We ran optB88-vdW on the (10-11) facet of Mn<sub>2</sub>SrF<sub>6</sub> (#162) (10.5 Å thick layer) and found that its ionization potential is 4.59 eV.
We ran PBEsol on the (11-20) facet of AlGa<sub>2</sub>BAs<sub>4</sub> (#160) (9.6 Å thick layer) and found that its ionization potential is 5.01 eV.
We ran r²SCAN on the (001) facet of MgBa<sub>2</sub>O<sub>3</sub> (#15) (12.5 Å thick layer) and found that its ionization potential is 4.29 eV.
When the (100) facet of HfBa<sub>2</sub>S<sub>2</sub>Se<sub>2</sub> (#139) (12.3 Å thick layer) is calculated with PBEsol, the ionization potential is 4.44 eV.
When the (11-20) facet of SnCd<sub>2</sub>S<sub>2</sub>Se (#156) (9.9 Å thick layer) is calculated with HSE06, the ionization potential is 4.95 eV.
We ran HSE06 on a film, in (100) orientation, of VNa<sub>2</sub>KSe<sub>4</sub> (approximately 11 Å thick, indexed in the ordered unit cell, with S on the outermost Se sites) and found that its ionization potential is 6.11 eV.
When the (001) facet of HgFr<sub>2</sub>F<sub>2</sub>Cl<sub>2</sub> (#139) (8.0 Å thick layer) is calculated with HISS, the ionization potential is 6.91 eV.
When a neutral Se-on-S antisite defect (site 2 of 5) in a sheet of SnHf<sub>2</sub>S<sub>5</sub>Se (27-site supercell) is calculated with PBEsol (remark: doubtful), the ionization potential is 6.20 eV.